Computed values

Compound; Symmetry; System; Method; Remark; Result
diamond cubic Si; Fd-3m; Al on Si's site next to interstitial O, charge 0, spin 1/2, about Cs symmetry, nucleus: Si with 4 Si at 2.36 to 2.37 Å, 3.66 Å from the atom with the most spin, mean of 2 alike; r2SCAN on HSE06 geometries; "this charge is never the stable one; probably depends on the cell's size; sensitive to the k-mesh; the isotropic part lacks core polarization"; "²⁹Si isotropic hyperfine coupling constant -8.41 MHz; ²⁹Si dipolar hyperfine coupling T (A∥ = a_iso + 2T) -3.34 MHz"
clean Cu(111); -; ordered monolayer of the alkyne C10H18 (R-C≡CH → RCC* + ½ H2, R = octyl), coverage 3.64 molecules nm⁻², 1 per surface cell; rev-vdW-DF2; -; "number of gauche torsions along the tails, Ng 0 per cell; ⟨N_bonds⟩ (molecule–surface) 4 per molecule; avg. bond length, adsorbate C to substrate Cu 2.13 angstrom"
β-Si3N4(0001) with 6.0 OH and 6.0 NH per nm², carrying the product of O-H* + MoCl5 → O-MoCl4* + HCl; -; reaction MoCl4* + H2 → MoHCl3* + HCl, 1.50 nm² cell, gas at 10 Pa; transition-state theory on r2SCAN+rVV10; "not checked against measurements; the precursor's own reaction is doubtful; the slab has a lower form"; "Ea(from adsorbed state, 250 °C) in the Arrhenius rate law 0.93 eV; log10(A / s⁻¹) for the reaction from the adsorbed state at 250 °C 8.5; log10[k(250 °C)/s⁻¹] for the adsorbed precursor state reacting -0.4; log10 of the reverse rate constant in s⁻¹ at 250 °C 9.0; Arrhenius activation energy of the gaseous product's desorption step, 250 °C 0.29 eV; log10(A_des / s⁻¹) for the gaseous product at 250 °C 15.0"
methylated a-SiO2 representing SiOCH, with surface densities of 2.8 nm⁻² for Si-CH3 and 1.4 nm⁻² for OH; -; reaction O-H* + Hf(MeCp)2Me(OMe) → O-Hf(MeCp)2Me* + MeOH (Hf(MeCp)2Me(OMe) = methoxo(methyl)bis(methylcyclopentadienyl)hafnium), in-plane cell area 1.45 nm², pressure of the gas 10 Pa; transition-state theory on ωB97M-V//r2SCAN+rVV10; "r2SCAN+rVV10 missed its lab check on sticking probabilities; one patch of a glass that a learned potential made; the slab may have a lower form"; "Ea(from adsorbed state, 250 °C) in the Arrhenius rate law 0.49 eV; log10[k(250 °C)/s⁻¹] for the adsorbed precursor state reacting 7.3; log10 of the reverse rate constant in s⁻¹ at 250 °C 10.6; log10 of the reactive uptake coefficient at 250 °C -2.9"
periclase (magnesium oxide); -; C_{O} defect, charge +2, spin 1, about C2v symmetry, nucleus: O with 6 Mg at 1.92 to 2.16 Å, 3.11 Å from the atom with the most spin, mean of 2 alike; hybrid DFT (HSE06); this charge is never the stable one; "¹⁷O A-tensor eigenvalue of smallest magnitude -1.54 MHz; ¹⁷O principal hyperfine coupling constant (middle by magnitude) -1.56 MHz; largest-magnitude principal value of the ¹⁷O hyperfine tensor -7.36 MHz; core spin-polarisation contribution to A_iso(¹⁷O) 1.40 MHz"
Cl occupying the oxygen site in underdense a-InGaZnO4 (ρ = 5.24 g cm⁻³); -; O site originally coordinated by two Zn at 2.02 and 2.04 Å and two In at 2.22 and 2.23 Å; DFT (r2SCAN); "a learned potential made the glass; not checked against measurements; one site in one model"; "V_O filling energy per ½Cl2 (charge 0 vacant, +1 occupied, εF at the CBM, negative if energy is released) -3.22 eV; V_O filling energy per ½Cl2 (charge +2 vacant, +1 occupied, εF at the CBM, negative if energy is released) -2.93 eV"
amorphous 3:1:1 indium-gallium-zinc oxide; -; "Zn atom (bonded to 5 O; 3.97 Å from the defect) at interstitial H (charge -1; as a hydroxyl; nearest metals In at 2.5 Å, Zn at 2.7 Å, In at 2.7 Å, In at 2.8 Å and Zn at 3.1 Å)"; DFT (r2SCAN); "not checked against measurements; a learned potential made the glass; it may ionize in a larger cell; metals trap two of the electrons, and in HSE06 such forms are almost never as stable as charge +1; without the cell's charged background, about 0.2 eV higher per unit of positive charge; with the core hole its sign may differ"; "initial-state Zn 1s core-level shift (CLS) from the mean Zn binding energy in the defect-free film -0.78 eV; Zn 1s binding energy shift without final-state effects, relative to the same atom in the absence of the defect -0.35 eV"
wurtzite gallium nitride; #186; Be diffusing interstitially, path: the lowest for long-range travel within one plane, charge +2; hybrid DFT (HSE06); "a rival form or path lies close; not checked against measurements"; "pressure derivative of the migration barrier, dE_m/dP -0.6 Å3; biaxial strain sensitivity of the activation energy for migration, (001) plane, tension positive 28 meV/%; (∂Em/∂ε)_min over orientations, uniaxial stress along [100], tension positive 9 meV/%; maximum strain derivative of the migration barrier over orientations, uniaxial stress along [100] (tensile strain positive) 11 meV/%"
gas-phase reaction ZrCl3(NEt2) → ZrHCl3 + EtN=CHMe; -; -; ωB97M-V//PBE0-D3(BJ); "not checked against measurements; the saddle lies below the separated products"; "one-step activation enthalpy at 298 K 165.5 kJ/mol; ΔG‡ (298 K, 1 bar), one step 169 kJ/mol; ΔG‡ (500 K, 1 bar), one step 170 kJ/mol; ΔG‡ (700 K, 1 bar), one step 170 kJ/mol"
amorphous 2:3:1 indium-gallium-zinc oxide; -; "O atom (bonded to 1 In and 2 Ga; to 2 In and 2 Ga without the defect; 2.37 Å from the defect) at an O vacancy holding one H (charge +1; as H on metal; the missing O was bonded to 2 In and 1 Ga; nearest metals Ga at 1.7 Å, In at 2.1 Å, In at 3.3 Å, In at 3.5 Å and Ga at 3.6 Å)"; DFT (r2SCAN); "such values missed their lab check; a learned potential made the glass"; "oxygen-17 quadrupolar coupling C_Q -2.46 MHz; quadrupole asymmetry parameter η 0.80"
the reaction Si2H6* → 2 SiH3* on Si-terminated PtSi(011) (axes b < a < c); -; -; rev-vdW-DF2; not checked against measurements; reaction energy for separately adsorbed reactants and products -1.56 eV
HfZrO4; Pc; Al on Zr's site next to a vacancy of O, an ordered alloy, in its lowest form at each charge; DD-r2SCAN; not checked against measurements; "relaxation volume of the defect with charge +1, electron chemical potential at the VBM -0.8 Å3; relaxation volume in charge state +1 with the Fermi level at the conduction band minimum 1.3 Å3; gradient of formation energy against tensile biaxial strain, (001) plane, charge +1, p-type limit (EF at VBM) 39 meV/%; strain derivative of the defect formation energy under uniaxial tension along [100], charge state +1, Fermi level at the VBM -13 meV/%"
chromium substituting for aluminum at the 180-degree domain wall on (10-10) in wurtzite AlN; -; zigzag IDB*, defect charge 0 e, 1 defect/93 Å² of domain wall; r2SCAN+rVV10; -; "d_min(Cr) at the lowest-energy domain-wall site 1.95 angstrom; Bader atomic charge of Cr in the minimum-energy configuration at the domain wall 1.58 e; magnetic moment of Cr (at its best place at the wall) 2.61 μB; shortest bond length of Cr in the energetically favored domain 1.95 angstrom; Bader atomic charge of Cr in the domain where it is most stable 1.59 e; magnetic moment of Cr (in its preferred domain) 2.60 μB"
amorphous 3:1:2 indium-gallium-zinc oxide; -; "O atom (bonded to 3 In and 1 Zn; 3.24 Å from the defect) at interstitial H (charge -1; as H on metal; nearest metals In at 1.7 Å, Ga at 1.9 Å, Zn at 2.9 Å, Ga at 3.0 Å and Ga at 3.2 Å)"; HSE06 on r2SCAN geometries; "such values missed their lab check; a learned potential made the glass; usually not the lowest form at this charge"; oxygen-17 quadrupolar coupling C_Q -1.81 MHz
splitting of chemisorbed MoBr4 into adsorbed MoBr3 and a bromine adatom on Si-terminated MoSi2(112) with the tetragonal structure; -; -; rev-vdW-DF2; this method puts whole depositions too far uphill; reaction energy for separately adsorbed reactants and products -2.04 eV
gas-phase dissociation BH2(OtBu)⁺ → BH2⁺ + OtBu; -; -; ωB97M-V//ωB97X-D3(BJ); not checked against measurements; dissociation energy at 0 K 4.48 eV